DFT results

Q: What does r2SCAN give for the hcp Ru (20-21)[1-210] symmetrical tilt grain boundary containing Ag (segregant areal density 1.39 nm^-2) (remark: this method missed its lab check)?
A: The segregation energy from its most stable site in bulk Ru (negative if bound) (most stable site) is -1.02 eV.